Computed values

Sn solute in (001)-oriented Si (−1% strain) in contact with Cl at Δμ = −0.27 eV | r²SCAN | surface free energy: 0.670 J/m^2 | critical Δμ for surface clearing: -0.983 eV | distance to the nearest boundary in the phase diagram: 0.71 eV | segregation energy E_seg: -0.141 eV